formula & system & method & remark & a-axis lattice parameter [Å] & b-axis length [Å] & c lattice parameter [Å] \\
\hline
polar orthorhombic (Pca2_1) Hf$_{0.5}$Zr$_{0.5}$O$_{2}$, W on 12.5% of cation sites, compensating cation vacancies on 6.25% of cation sites & zero pressure, one Zr$_{14}$Hf$_{12}$W$_{4}$O$_{64}$ SQS & DFT (LDA) & not checked against measurements; the polar phase is strongly distorted & 5.316 & 4.948 & 5.040 \\